Calculated properties

Crystal & System & Functional & Remark & Result \\
\hline
amorphous SiO$_2$ with 4.1 OH/nm² & reaction OH* + CF3C2H4SH → C3H4F3S* + H2O, surface cell area 1.45 nm², p = 10 Pa & transition-state theory on HSE06-D3(BJ)//r2SCAN+rVV10 & r2SCAN+rVV10 missed its lab check on sticking probabilities; an unconfirmed saddle; one patch of a glass that a learned potential made; the slab has a lower form; with estimated vibrations & log10 of the net rate per site in s⁻¹ at 150 °C, ignoring competing reactions -10.0; log10 of the net rate per site in s⁻¹ at 250 °C, ignoring competing reactions -8.3; log10 of the net rate per site in s⁻¹ at 350 °C, ignoring competing reactions -7.2; log10 of the net rate per site in s⁻¹ at 450 °C, ignoring competing reactions -6.3 \\
clean (0001) facet of Ru & reaction [C6H15O3Si]* + Ru(PhEt)(Et-chd) → [C6H15O3Si]Ru(PhEt)* + Et-chd (Ru(PhEt)(Et-chd) = (1-ethyl-1,4-cyclohexadiene)(ethylbenzene)ruthenium) at a full inhibitor layer of trimethoxy(propyl)silane (bound by Si(nPr)(OMe)3 → SiC6H15O3* + ½ H2; 1.9 per nm²), surface cell area 1.57 nm², p = 10 Pa & transition-state theory on rev-vdW-DF2//r2SCAN+rVV10 & not checked against measurements; a spectator ligand has slipped on or left its metal; from a constrained structure, not a true saddle; the products lie above the transition state; with estimated vibrations & log10 of the net rate per site in s⁻¹ at 150 °C, ignoring competing reactions -25.2; log10 of the net rate per site in s⁻¹ at 250 °C, ignoring competing reactions -20.3; log10 of the net rate per site in s⁻¹ at 350 °C, ignoring competing reactions -17.0 \\
amorphous Si$_3$N$_4$ surface with 4.3 NH$_2$ nm⁻² and 4.3 NH nm⁻² & reaction N-H* + Ti(NMe2)4 → N-Ti(NMe2)3* + HNMe2 (Ti(NMe2)4 = tetrakis(dimethylamido)titanium) at a full inhibitor layer of acetic acid (bound by AcOH + NH2* → C2H3O2* + NH3; 4.3 per nm²), less one molecule per cell,, surface cell area 1.16 nm², p = 10 Pa & transition-state theory on HSE06-D3(BJ)//r2SCAN+rVV10 & not checked against measurements; from a constrained structure, not a true saddle; its edge-sharing tetrahedra may be unusually reactive; one patch of a glass that a learned potential made; the slab has a lower form; with estimated vibrations & log10 of the net rate per site in s⁻¹ at 150 °C, ignoring competing reactions -6.3; log10 of the net rate per site in s⁻¹ at 250 °C, ignoring competing reactions -5.9; log10 of the net rate per site in s⁻¹ at 350 °C, ignoring competing reactions -5.6 \\
amorphous HfO2 with 6.7 OH per nm² & reaction O-H* + Hf(NO3)4 → O-Hf(NO3)3* + HNO3, 1.19 nm² cell, gas at 10 Pa & transition-state theory on rev-vdW-DF2//r2SCAN+rVV10 & this method missed its lab check on sticking probabilities; a lower, reacted state exists; one patch of a glass that a learned potential made & log10 of the net rate per site in s⁻¹ at 150 °C, ignoring competing reactions 2.1; log10 of the net rate per site in s⁻¹ at 250 °C, ignoring competing reactions 3.8; log10 of the net rate per site in s⁻¹ at 350 °C, ignoring competing reactions 3.9; log10 of the net rate per site in s⁻¹ at 450 °C, ignoring competing reactions 3.4 \\
amorphous Al$_2$O$_3$ with 7.2 OH/nm² & reaction MoOF4 → MoOF3* + F* at a full inhibitor layer of acetic acid (bound by AcOH + OH* → C2H3O2* + H2O; 5.4 per nm²), less one molecule per cell,, surface cell area 1.11 nm², p = 10 Pa & transition-state theory on HSE06-D3(BJ)//r2SCAN+rVV10 & not checked against measurements; one patch of a glass that a learned potential made; the product can fall back, so it assumes a further step that takes 1 s; the reference layer relaxed to a lower form; the slab has a lower form; with estimated vibrations & log10 of the net rate per site in s⁻¹ at 250 °C, ignoring competing reactions -12.1; log10 of the net rate per site in s⁻¹ at 400 °C, ignoring competing reactions -12.6; log10 of the net rate per site in s⁻¹ at 550 °C, ignoring competing reactions -12.8 \\
clean (110) facet of W & reaction WCl5 → WCl4* + Cl*, surface cell area 1.13 nm², p = 10 Pa & transition-state theory on optB88-vdW//r2SCAN+rVV10 & r2SCAN+rVV10 missed its lab check on sticking probabilities; a lower, reacted state exists; an upper limit; no saddle was found & log10 of the net rate per site in s⁻¹ at 150 °C, ignoring competing reactions 4.1; log10 of the net rate per site in s⁻¹ at 250 °C, ignoring competing reactions 4.1; log10 of the net rate per site in s⁻¹ at 350 °C, ignoring competing reactions 4.0; log10 of the net rate per site in s⁻¹ at 450 °C, ignoring competing reactions 4.0 \\
clean (111) facet of Cu & reaction C4H10O3P* + H2O → BuPO3H2 + OH* at a full inhibitor layer of butylphosphonic acid (bound by BuPO3H2 → PC4H10O3* + ½ H2; 5.4 per nm²), surface cell area 1.48 nm², p = 10 Pa & transition-state theory on r2SCAN+rVV10 & this method missed its lab check on layers' densities and losses; includes a rearrangement of the surface; other bonds change too & log10 of the net rate per site in s⁻¹ at 150 °C, ignoring competing reactions -11.0; log10 of the net rate per site in s⁻¹ at 250 °C, ignoring competing reactions -7.2; log10 of the net rate per site in s⁻¹ at 350 °C, ignoring competing reactions -4.6; log10 of the net rate per site in s⁻¹ at 450 °C, ignoring competing reactions -3.1 \\
bare TiN(100) & reaction Ru(EtCp)(dmpd) → Ru(dmpd)* + EtCp* (Ru(EtCp)(dmpd) = (2,4-dimethylpentadienyl)(ethylcyclopentadienyl)ruthenium) at a full inhibitor layer of ethanol (bound by EtOH → C2H5O* + ½ H2; 6.7 per nm²), less one molecule per cell,, 1.78 nm² cell, gas at 10 Pa & transition-state theory on optB88-vdW//r2SCAN+rVV10 & not checked against measurements; a surface atom is drawn up, over an unknown barrier; from a constrained structure, not a true saddle; its electronic state is in doubt; the final products' energy is unknown; with estimated vibrations & log10 of the net rate per site in s⁻¹ at 150 °C, ignoring competing reactions -42.4; log10 of the net rate per site in s⁻¹ at 250 °C, ignoring competing reactions -34.5; log10 of the net rate per site in s⁻¹ at 350 °C, ignoring competing reactions -29.1 \\